DFT results

Task: estimate the HSE06 result for InAg2Ca (10-10) in P6_3/mmc, no. 194 (film thickness 12.3 Å).
Answer: calculated bandgap 0.00 eV